1. orthorhombic Co₂YLaO₆ (Pmc2₁): HSE06 computed least direct gap 2.99 eV, computed band gap with spin-orbit coupling 2.99 eV